First-principles data

Crystal	Symmetry	Case	Theory	Remark	Result
gaseous Zn(EtCp)2	-	name: bis(ethylcyclopentadienyl)zinc	ωB97X-D3(BJ)	-	Zn partial atomic charge (Hirshfeld) 0.49 e; least positive Hirshfeld charge on one ethylcyclopentadienyl ligand -0.28 e; most positive Hirshfeld charge on one ethylcyclopentadienyl ligand -0.21 e
clean Cu(100) surface	-	reaction H2 → H* + H*, 1.01 nm² supercell	r2SCAN+rVV10	-	H-H distance at the transition state, for a bond that the reaction breaks 1.08 Å; lower bound on the imaginary frequency of the transition state 911 cm-1; ZPE correction to the transition-state energy, relative to the separated reactants -0.02 eV
non-crystalline Ga-Zn oxide of metal composition Ga:Zn = 1:5	-	O atom (bonded to 1 Ga and 2 Zn; 2.70 Å from the defect) at interstitial H (charge +1; as a hydroxyl; nearest metals Ga at 2.3 Å, Zn at 2.6 Å, Ga at 2.7 Å, Zn at 2.9 Å and Zn at 3.1 Å)	DFT (r2SCAN)	such values missed their lab check; a learned potential made the glass; the sign means little, as η is near 1	¹⁷O NMR quadrupolar coupling parameter C_Q -4.37 MHz; quadrupolar asymmetry 0.91
hydrogen abstraction from HCOOH* by acac*, yielding HCOO* and Hacac*, on Ru(10-11)	-	Hacac: acetylacetone (enol), acac: acetylacetonate	optB88-vdW//rev-vdW-DF2	not checked against measurements	reaction energy at infinite separation of the adsorbed species -0.30 eV
zinc blende ZnO with Be on 41.7% of the cation sites	-	stress-free, one quasi-random Zn28Be20O48 cell	DFT (r2SCAN)	the same calculation in HSE06 missed its lab check	calculated bandgap energy (counting any defect levels) 2.64 eV
diamond cubic Si	Fd-3m	B-C pair (B_Si–C_i), charge 0, spin 1/2, about C2v symmetry, nucleus: Si with 4 Si at 2.34 to 2.36 Å, 4.55 Å from the atom with the most spin, mean of 4 alike	PBEsol on HSE06 geometries	the isotropic part lacks core polarization	²⁹Si isotropic hyperfine coupling constant -2.28 MHz; b(²⁹Si) (A∥ = a + 2b) -1.16 MHz
hydroxylated alpha-phase Al2O3 (0001) with 15.3 × 10¹⁴ bridging OH groups per cm²	-	surface O atom (bonded to H and 2 Al, and to Zn of the adsorbate; donating 2 H bonds to O; level with the adsorbate-free surface's top heavy atom) beside intact adsorbed ZnEt2, surface coverage 0.73 nm⁻²	r2SCAN ΔSCF on r2SCAN+rVV10 geometries	its lab check passed, but had no case like this	O 1s core-level binding energy (CLBE, from the surface's pre-adsorption vacuum level, aligned to one measured peak) 535.77 eV; O 1s BE shift from the substrate signal 1.53 eV; initial-state component of the O 1s binding energy shift with respect to the substrate line 1.17 eV; relaxation contribution to the O 1s chemical shift with respect to the substrate peak 0.36 eV
CuAu-I ordered InGaAs2	P-4m2	S on As's site, In and Ga in alternate (001) planes (the real alloy is mostly random), charge +1, atom: Ga with 3 As at 2.46 Å and 1 S at 2.52 Å, 2.5 Å from the defect	HSE06 ΔSCF on r2SCAN geometries	such values missed their lab check, which had only other elements; one k-point can split like atoms by about 0.3 eV	Ga 2p XPS chemical shift relative to the defect-free host 0.59 eV
the reaction C2H2* → 2 CH* on Rh(111) precovered with 4.0 C per nm²	-	1.01 nm² cell	r2SCAN+rVV10//rev-vdW-DF2	the same calculation in rev-vdW-DF2 missed its lab check on clean surfaces' barriers; the barrier may be far too high, as the top wasn't joined to the reactant; no saddle, as the path falls straight to the products; the slab's lower magnetic state isn't used	activation energy along the proposed path, from the adsorbed reactant 0.74 eV; peak energy of the proposed pathway relative to the adsorbed products at infinite separation 0.98 eV
gaseous Cu(hfac)2(NHMe2)	-	hfac: hexafluoroacetylacetonato	PBE0-D3(BJ)	-	electric dipole moment 5.48 D; HOMO eigenvalue -7.48 eV; calculated H-L gap 4.55 eV; zero-point vibrational energy 606.9 kJ mol⁻¹; molar entropy under standard conditions of pressure, 298 K 828 J/(mol K); wavenumber of the strongest IR-active mode in the harmonic approximation 1240 cm-1
YAl3N4 (yttrium aluminum nitride)	Cm	B on the Al site (B_Al), ordered alloy, Wyckoff position 2a, coordinated by 4 N at an average distance of 1.92 Å	hybrid DFT (HSE06)	a charge may not be stable; the carriers may be the host's own; the host's gap may be too narrow	(3+/4+) CTL above the VBM 0.08 eV; (3+/4+) CTL below the CBM 3.66 eV
one Mg atom on free-standing monolayer 1H-MoSe2 with one Mo vacancy	-	-	rev-vdW-DF2 on r2SCAN+rVV10 geometries	the same calculation in r2SCAN+rVV10 missed its lab check	E_bind at the most favourable binding site, free-atom reference, positive when bound 4.26 eV; ΔE_min (ref. adatom on pristine sheet) -3.92 eV
wurtzite AlN	P63mc	Be-vacancy pair (Be_Al–Va_Al), spin-polarized, total moment 2 μB at charge state +2 and 1 μB at charge state +1	hybrid DFT (HSE06)	the same atoms are lower as another defect; such energies were too low in their lab check	vertical emission energy for radiative electron capture at charge state +2 4.06 eV; vertical optical ionization energy, electron to the conduction band, initial charge state +1 5.52 eV; vertical photoluminescence energy for hole capture at charge +1 0.08 eV; vertical photoionization energy for hole emission from charge state +2 1.53 eV
gaseous NO⁺	-	singlet, cation of: nitric oxide	ωB97X-D3(BJ)	-	N partial atomic charge (Hirshfeld) 0.58 e; O partial atomic charge (Hirshfeld) 0.42 e
bixbyite In2O3	Ia-3	C on O's site next to Ge on In's site, charge +3, C1 symmetry, local vibrational mode: the highest of 4, mainly a stretch of O-C	DFT (r2SCAN)	-	fraction of the mode's kinetic energy localized on the defect's C atom 0.67; mode kinetic energy fraction on O at 1.28 Å from the defect's C 0.32; angle between ⟨111⟩ and the displacement of the defect C atom 19 deg
N on O's site in amorphous In-Zn oxide (In:Zn = 1:1)	-	at an O site originally bonded to In at 2.10 Å, In at 2.14 Å, In at 2.17 Å, In at 2.18 Å	HSE06 (relaxed in HSE06)	a learned potential made the glass; not checked against measurements, and a related check on crystals missed; the RPA puts such levels lower in energy; one site in one model	(1-/1+) CTL below the CBM 0.50 eV
In-Ga-Zn oxide (amorphous, 1:4:1 metal atomic ratio)	-	O atom (bonded to 3 Ga; 2.91 Å from the defect) at an O vacancy (charge +2; the missing O was bonded to 1 In and 2 Ga; nearest metals Ga at 2.4 Å, In at 2.5 Å, Ga at 2.9 Å, Ga at 2.9 Å and Ga at 3.3 Å)	DFT (r2SCAN)	such values missed their lab check; a learned potential made the glass	¹⁷O NMR quadrupolar coupling parameter C_Q 4.89 MHz; quadrupolar asymmetry 0.89
MoBr4/SiH4/H2 thermal ALD of Mo3Si (dosed in that order) on Si-terminated Mo3Si(110)	-	doses: 10 Pa for 2 s then 100 Pa for 10 s then 100 Pa for 10 s, with 5 s purges	a mean-field microkinetic model on r2SCAN+rVV10//rev-vdW-DF2 (worse than guessing on published processes)	this model missed its lab check; growth from the precursor alone may be false; some by-products' volatility is assumed; self-limited growth, off the film's composition	net growth per cycle (GPC) of Mo at 100 °C 0.97 atoms/nm²; net growth per cycle (GPC) of Si at 100 °C 1.9 atoms/nm²; net growth per cycle (GPC) of Mo at 200 °C 5.7 atoms/nm²; net growth per cycle (GPC) of Si at 200 °C 11 atoms/nm²
H2SO4-promoted Si–N hydrolysis of the silicon nitride model cluster Si(NHSiH3)2(OH)-NHSiH3 in water	-	reactants plus 3 explicit H2O, preformed etchant complex conc. 1 M, associative mechanism	ωB97M-V/SMD//B3LYP-D4	this method missed its lab check; ωB97M-V's Si-N barriers are far below those from measured etch rates	electronic part (gas phase) of the Gibbs activation barrier at 25 °C -54.1 kJ mol⁻¹; continuum solvation term of the activation Gibbs energy ΔG‡ at 25 °C 19.5 kJ mol⁻¹; zero-point energy contribution to the Gibbs free energy of activation at 25 °C 7.4 kJ mol⁻¹; thermal enthalpy component of the free energy barrier at 25 °C -1.5 kJ mol⁻¹; entropy correction (-TΔS) to the Gibbs activation energy at 25 °C 60.6 kJ mol⁻¹
atomic P overlayer on Si-terminated RhSi(011) in the MnP structure, with axes b < a < c	-	surface cell area 1.58 nm²	rev-vdW-DF2	not checked against measurements; lies above a mixture of thinner and denser layers in rev-vdW-DF2	average formation energy per adsorbate with respect to PH3 and H2 gases, 5.1 adsorbates/nm² -0.75 eV
silanol-terminated SiO2(101) in the α-cristobalite structure, αOH = 4.9 OH/nm² (single silanols only)	-	reaction O-Hf(C5H5)(NMe2)2* + MeOH → O-Hf(C5H5)(NMe2)(OMe)* + HNMe2 (co-reactant's ligand exchange; following O-H* + HfCp(NMe2)3 → O-Hf(C5H5)(NMe2)2* + HNMe2; the grafted Hf is bonded to one O of the surface), 1.63 nm² surface cell	ωB97M-V//r2SCAN+rVV10	r2SCAN+rVV10 missed its lab check on barriers; a higher saddle may lie on the way; a lower path may exist; the saddle covers only part of the step	activation energy from the adsorbed state 0.55 eV; energy of the transition state above the separated reactants -0.23 eV; reverse barrier from the adsorbed products 0.55 eV
bare TiO2 anatase (101)	-	etch step HBr(g) → Br (on 1 Ti) + H (on 1 O) (HBr splitting its H-Br bond, starting over Ti and O), 1.16 nm² surface cell	rev-vdW-DF2//r2SCAN+rVV10	not checked against measurements	initial-state adsorption energy E_ads (negative values indicate binding) -0.35 eV; reaction energy with the separated reactants as the zero of energy -0.94 eV
In-Ga-Zn oxide (amorphous, 10:1:1 metal atomic ratio)	-	O atom (bonded to 2 In and 1 Ga; 2.98 Å from the defect) at an O vacancy holding one H (charge -1; as H on metal; the missing O was bonded to 3 In; nearest metals In at 2.1 Å, In at 2.1 Å, In at 3.1 Å, In at 3.6 Å and Ga at 3.7 Å)	DFT (r2SCAN)	not checked against measurements; a learned potential made the glass; it may ionize in a larger cell; metals trap two of the electrons, and in HSE06 such forms are almost never as stable as charge +1; includes a lasting rearrangement of the glass; without the cell's charged background, about 0.2 eV higher per unit of positive charge; with the core hole its sign may differ	initial-state O 1s core-level binding energy shift relative to the O average in the defect-free film -0.10 eV; initial-state O 1s core-level binding energy shift relative to the same atom in the defect-free structure 0.00 eV
ionizing collision of an electron with a free RhFCl molecule producing RhF + Cl⁺ + 2e	-	-	CCSD(T)//ωB97X-D3(BJ)	not checked against measurements	thermochemical reaction threshold ΔE(0 K) 16.47 eV
gas-phase dissociative ionization e⁻ + GaCl3(NMe3) → GaCl3 + NMe3⁺ + 2 e⁻	-	-	ωB97M-V//ωB97X-D3(BJ)	not checked against measurements	thermochemical reaction threshold ΔE(0 K) 9.39 eV
InGaZnO4 (indium gallium zinc oxide)	P2/m	Ir on the Ga site (Ir_Ga), Ga and Zn ordered in rows, charge +1, spin 1/2, about Cs symmetry, nucleus: O with 1 Ir at 2.01 Å and 3 In at 2.21 to 2.29 Å, 2.01 Å from the atom with the most spin	r2SCAN on HSE06 geometries	-	electric quadrupole interaction constant eQV_zz/h of O-17 -4.20 MHz; spin density integrated over the atom's Voronoi cell 0.013 electrons
hexagonal GaN	-	vacancy-F pair (Va_Ga–F_i), minimum-energy configuration at every charge state	DFT (r2SCAN)	not checked against measurements	ΔV_rel (q = -1, EF = EV) 6.9 Å^3; relaxation volume ΔV_rel of the -1 charge state, Fermi energy at the conduction band edge 1.2 Å^3; ∂E^f/∂ε_biax, (001) plane, tensile ε > 0, q = -1, EF = VBM -99 meV/%; strain derivative of the defect formation energy for uniaxial stress along [100] (tensile strain positive), charge state -1, EF at the VBM, minimum over defect orientations -59 meV/%; upper limit over orientations of the formation energy vs. tensile strain slope, uniaxial stress along [100], charge -1, Fermi energy at the valence band edge -7 meV/%
Cr_Al substitutional defect at the 180° DW on (11-20) in wz-AlN	-	armchair-oriented inversion boundary, net defect charge 0 e, 107 Å² of interface per defect	r2SCAN on r2SCAN+rVV10 geometries	not checked against measurements	binding energy of the defect to the domain wall, positive for attraction 0.205 eV; absolute energy difference between the two domains 0.002 eV
Ge(110):Cl	-	reaction GeH4(g) + Cl* → GeH3* + HCl(g) (exchange with a surface group; the two bonds swap partners) at a surface Ge atom, 1.36 nm² surface cell	ωB97M-V//r2SCAN+rVV10	not checked against measurements; includes the strain of a crowded layer	activation energy from the adsorbed state 2.70 eV; energy of the transition state above the separated reactants 2.50 eV
gas-phase dissociative electron attachment e⁻ + Hf(EtCp)(NMe2)2 → Hf(NMe2)2⁻ + EtCp	-	-	r2SCAN-D4//ωB97X-D3(BJ)	not checked against measurements	thermochemical reaction threshold ΔE(0 K) 4.10 eV
gas-phase dissociation AlCl2(OPh)⁺ → AlCl(OPh) + Cl⁺	-	-	ωB97M-V//ωB97X-D3(BJ)	not checked against measurements	energy change on dissociation at 0 K 9.82 eV
Ir(111), with a quarter layer of O in fcc hollows (2×2)	-	W atom (in Cl5W; bonded to 5 Cl, and to O of the surface) of reacted WCl6 (split into Cl5W (on Ir and O) and Cl (on Ir)), coverage 0.98 per nm²	RPBE ΔSCF on r2SCAN+rVV10 geometries	not checked against measurements; other products may be lower; less sure for a transition metal in a compound	ΔBE(W 4f7/2) vs. W bonded to 6 Cl in gas-phase WCl6, after adding the work function Φ of the adsorbate-free surface -4.06 eV